DFT results

Ag1 Li5 O4 [C2/m, no. 12]
functional: r2SCAN meta-GGA
volume: 9.2 Å3/atom

CsCl-type SrTe [Pm-3m]
functional: r2SCAN+rVV10
D$_{calc}$: 5.37 g/cc
formation energy ΔE$_{cp}$ relative to the most competing phases: 250 meV atom⁻¹
cohesive energy E$_{c}$: 4.01 eV atom⁻¹
measured: SrTe (Fm-3m): cohesive energy = 660 kJ/mol, or 3.42 eV per atom (heats of formation); SrTe (rock-salt, Fm-3m): density = 4.83 g/cm³